DFT results

[MACE-MPA-0 (machine-learned potential)] Pd2B(0 1 0) surface (Pnnm), 10.2 Å thick layer: surface energy per unit area = 1.59 J/m²
[r2SCAN+rVV10] In4PAsSb2(11-20) surface (P3m1), 11.0 Å thick layer (remark: doubtful: it includes the strain energy of another functional's geometry): surface energy per unit area = 0.50 J/m²
[DFT-r2SCAN] MoNiSi(1 0 0) surface (Pnma), 6.0 Å thick layer: surface energy per unit area = 2.99 J/m²
[DFT-PBEsol] Ti3Ir(0 1 0) surface (Immm), 8.8 Å thick layer: surface energy per unit area = 2.28 J/m²
[PET-OMat-S (machine-learned potential)] YbAl2Ge2(0001) surface (P-3m1), 20.2 Å thick layer: surface energy per unit area = 0.82 J/m²
[MACE-MPA-0 (machine-learned potential)] Li3CuCl4(11-20) surface (R3m), 5.7 Å thick layer: surface energy per unit area = 0.17 J/m²
[DFT-PBEsol] IrAg2CuAl4 (P3m1), (11-20) surface, 4.2 Å film: surface energy per unit area = 1.35 J/m²
[DFT-r2SCAN] AuSnBi2(1 0 0) surface (Pmmn), 7.8 Å thick layer: surface energy per unit area = 0.44 J/m²